Calculations on a Zn atom (bonded to 4 O; 3.64 Å from the defect) at an O vacancy (charge +2; the missing O was bonded to 1 In and 2 Zn; nearest metals In at 2.2 Å, Zn at 2.4 Å, Zn at 2.5 Å, Ga at 2.7 Å and Ga at 2.8 Å) in amorphous InGaZnO4 (a-InGaZnO4) with DFT-r2SCAN (remark: such values missed their lab check; a learned potential made the glass) yield a quadrupole coupling C_Q of ⁶⁷Zn of -28.3 MHz and a field-gradient asymmetry η of 0.26.